First-principles data

With DD-PBE0 on HSE06 geometries, we obtain for an aluminum–vacancy defect pair ($\mathrm{Al_{Sn}}$–$\mathrm{V_{O}}$) in cassiterite (tin dioxide) (charge +2, spin 1/2, about Cs symmetry, nucleus: Sn with 6 O at 2.04 to 2.08 Å, 4.63 Å from the atom with the most spin) (remark: the isotropic part lacks core polarization) a ¹¹⁹Sn isotropic hyperfine parameter of 12.7 MHz and an anisotropic part (A∥ − a)/2 of the ¹¹⁹Sn hyperfine interaction of 0.32 MHz.